With r2SCAN+rVV10, we obtain for a short-circuited thin-film capacitor of (001)-oriented P4mm PbZr0.5Ti0.5O3 contacted by the LaO planes of two LaNiO3(001) electrodes (17 cation planes thick, ending in (Zr,Ti)O2, ordered alloy, cubic perovskite LaNiO3 strained to fit the film, abrupt single-domain model, planes counted from the interface that the polarization points away from) (remark: not checked against measurements; the electrode is strained by up to 5.1%) a layer-projected DOS at the Fermi energy, cation layer 13 of 0.00033 per eV per cation, a layer-projected DOS at the Fermi energy, cation layer 14 of 0.00044 per eV per cation, a layer-projected DOS at the Fermi energy, cation layer 15 of 0.016 per eV per cation, a layer-projected DOS at the Fermi energy, cation layer 16 of 0.0043 per eV per cation and a layer-projected DOS at the Fermi energy, cation layer 17 of 0.17 per eV per cation.
With r2SCAN+rVV10, we obtain for a shorted capacitor of tetragonal (P4mm) PbTiO3 (001) between Ag(001) electrodes (16 cation planes thick, ending in TiO2 below and PbO above, fcc Ag strained to fit the film, abrupt single-domain model, polarized toward the top interface, reached by spontaneous reversal from the opposite polarity, planes counted from the interface that the polarization points away from) (remark: not checked against measurements; the electrode is strained by up to 5.0%) a layer-projected DOS at the Fermi energy, cation layer 13 of 0.0029 per eV per cation, a layer-projected DOS at the Fermi energy, cation layer 14 of 0.017 per eV per cation, a layer-projected DOS at the Fermi energy, cation layer 15 of 0.059 per eV per cation and a layer-projected DOS at the Fermi energy, cation layer 16 of 0.32 per eV per cation.